Simulation summary

Task: estimate the r2SCAN+rVV10, against HSE06's band edges result for lithium incorporated on the magnesium sublattice (Li_Mg) in tetragonal AgAlMg2Te4 (#121).
Answer: deepest defect energy level (above the VBM or below the CBM, whichever is closer) 0.41 eV and acceptor transition level of the dopant relative to the valence-band maximum 0.41 eV

Task: estimate the r2SCAN+rVV10, against HSE06's band edges result for interstitial Ga in Ca2Bi10O17 (P1).
Answer: deepest defect energy level (above the VBM or below the CBM, whichever is closer) 1.12 eV

Q: What does r2SCAN+rVV10, against HSE06's band edges give for copper incorporated on the antimony sublattice (Cu_Sb) in triclinic S3Sb16Se21 (#2)?
A: The deepest defect energy level (above the VBM or below the CBM, whichever is closer) is 0.70 eV.

Task: estimate the r2SCAN, against HSE06's band edges result for an iron interstitial (Fe_i) in tetragonal Ag2GeMgO4 (#82).
Answer: deepest defect energy level (above the VBM or below the CBM, whichever is closer) 0.43 eV

Q: What does r2SCAN, against HSE06's band edges give for interstitial Cu in InAlN2 (Pmc21)?
A: The deepest defect energy level (above the VBM or below the CBM, whichever is closer) is 0.32 eV.

Q: What does r2SCAN, against HSE06's band edges give for an aluminum interstitial (Al_i) in trigonal Mg2O3Zn (#164)?
A: The deepest defect energy level (above the VBM or below the CBM, whichever is closer) is 1.52 eV.

Task: estimate the r2SCAN+rVV10, against HSE06's band edges result for a hydrogen interstitial (H_i) in half-Heusler RhScTe.
Answer: deepest defect energy level (above the VBM or below the CBM, whichever is closer) 0.24 eV, donor ionization energy 0.83 eV, energy of the defect's acceptor level (E_VBM = 0) 0.24 eV and H⁺ interstitial formation energy at the valence band edge 1.71 eV

Q: What does r2SCAN+rVV10, against HSE06's band edges give for sodium incorporated on the cadmium sublattice (Na_Cd) in cubic Cd3MgTe4 (#215)?
A: The deepest defect energy level (above the VBM or below the CBM, whichever is closer) is 0.28 eV, the energy of the defect's acceptor level (E_VBM = 0) is 0.28 eV, the classical capture barrier height in the configuration coordinate diagram is 1.86 eV and the acceptor-related emission peak energy is 1.44 eV.

Task: estimate the r2SCAN+rVV10, against HSE06's band edges result for interstitial H in CsK2Au3Sb2 (R-3m).
Answer: deepest defect energy level (above the VBM or below the CBM, whichever is closer) 0.36 eV, donor ionization energy 0.36 eV, energy of the defect's acceptor level (E_VBM = 0) 1.11 eV and H⁺ interstitial formation energy at the valence band edge 0.83 eV

Q: What does r2SCAN, against HSE06's band edges give for interstitial Al in Ca4GeN4 (P21/c)?
A: The deepest defect energy level (above the VBM or below the CBM, whichever is closer) is 0.59 eV.

Q: What does r2SCAN, against HSE06's band edges give for Sb on Al's site in rhombohedral BiAlO3 (R3c)?
A: The deepest defect energy level (above the VBM or below the CBM, whichever is closer) is 0.47 eV.

Q: What does a hydrogen-like model (on r2SCAN+rVV10's band mass) give for a hydrogen interstitial (H_i) in orthorhombic CdHg2SeTe2 (#36) (remark: a hydrogen-like estimate)?
A: The deepest defect energy level (above the VBM or below the CBM, whichever is closer) is 0.00 eV and the donor ionization energy is 0.00 eV.

Task: estimate the r2SCAN, against HSE06's band edges result for a hydrogen interstitial (H_i) in rhombohedral beta-copper(I) thiocyanate.
Answer: deepest defect energy level (above the VBM or below the CBM, whichever is closer) 1.10 eV, energy of the defect's acceptor level (E_VBM = 0) 1.10 eV and H⁺ interstitial formation energy at the valence band edge 1.26 eV

Task: estimate the a hydrogen-like model (on r2SCAN+rVV10's band mass) result for interstitial H in In2SnS (I-42d) (remark: a hydrogen-like estimate).
Answer: deepest defect energy level (above the VBM or below the CBM, whichever is closer) 0.00 eV and donor ionization energy 0.00 eV

Task: estimate the r2SCAN+rVV10, against HSE06's band edges result for an aluminum interstitial (Al_i) in monoclinic gallium telluride (#12).
Answer: deepest defect energy level (above the VBM or below the CBM, whichever is closer) 0.06 eV

Task: estimate the r2SCAN+rVV10, against HSE06's band edges result for lead incorporated on the bismuth sublattice (Pb_Bi) in tetragonal BiC3CoO3 (#141).
Answer: deepest defect energy level (above the VBM or below the CBM, whichever is closer) 0.82 eV, energy of the defect's acceptor level (E_VBM = 0) 0.82 eV, classical capture barrier height in the configuration coordinate diagram 0.86 eV and acceptor-related emission peak energy 1.08 eV

Task: estimate the a hydrogen-like model (on r2SCAN's band mass) result for lithium incorporated on the zinc sublattice (Li_Zn) in rhombohedral AsGaSZn (#160) (remark: a hydrogen-like estimate).
Answer: deepest defect energy level (above the VBM or below the CBM, whichever is closer) 0.04 eV and energy of the defect's acceptor level (E_VBM = 0) 0.04 eV

Q: What does r2SCAN, against HSE06's band edges give for silicon incorporated on the phosphorus sublattice (Si_P) in ε-vanadyl phosphate (#9)?
A: The deepest defect energy level (above the VBM or below the CBM, whichever is closer) is 0.84 eV and the acceptor transition level of the dopant relative to the valence-band maximum is 0.84 eV.

Q: What does r2SCAN, against HSE06's band edges give for a tantalum interstitial (Ta_i) in triclinic bismuth niobate (#2)?
A: The deepest defect energy level (above the VBM or below the CBM, whichever is closer) is 1.23 eV.

Q: What does r2SCAN+rVV10, against HSE06's band edges give for a hydrogen interstitial (H_i) in orthorhombic AgGaSeTe (#24)?
A: The deepest defect energy level (above the VBM or below the CBM, whichever is closer) is 0.33 eV, the donor ionization energy is 0.33 eV, the energy of the defect's acceptor level (E_VBM = 0) is 0.99 eV and the H⁺ interstitial formation energy at the valence band edge is 0.88 eV.

Task: estimate the r2SCAN+rVV10, against HSE06's band edges result for a hydrogen interstitial (H_i) in orthorhombic S3Sb4Se3 (#26).
Answer: deepest defect energy level (above the VBM or below the CBM, whichever is closer) 0.39 eV, donor ionization energy 0.39 eV, energy of the defect's acceptor level (E_VBM = 0) 1.11 eV and H⁺ interstitial formation energy at the valence band edge 0.01 eV

Task: estimate the a hydrogen-like model (on r2SCAN+rVV10's band mass) result for germanium incorporated on the bismuth sublattice (Ge_Bi) in tetragonal Bi2Ca4O (#139) (remark: a hydrogen-like estimate).
Answer: deepest defect energy level (above the VBM or below the CBM, whichever is closer) 0.01 eV and Ge acceptor level above the valence band maximum 0.01 eV

Task: estimate the r2SCAN, against HSE06's band edges result for a zirconium-on-lead antisite defect (Zr_Pb) in tetragonal PZT 75/25 (#107).
Answer: deepest defect energy level (above the VBM or below the CBM, whichever is closer) 0.38 eV

Q: What does r2SCAN, against HSE06's band edges give for a zinc interstitial (Zn_i) in rutile titanium dioxide?
A: The deepest defect energy level (above the VBM or below the CBM, whichever is closer) is 0.14 eV.